First-principles data

AlN [F-43m], in tension along [110], other stresses relaxed | HSE06 on r²SCAN geometries (remark: on a coarse k-mesh that may miss the band edges) | band gap (at r2SCAN's highest stress): 3.78 eV
GaSb [#216], strained along the (110) plane normal, no lateral cell relaxation | DFT (r2SCAN) (remark: on a coarse k-mesh that may miss the band edges) | band gap (at r2SCAN's highest stress): 0.00 eV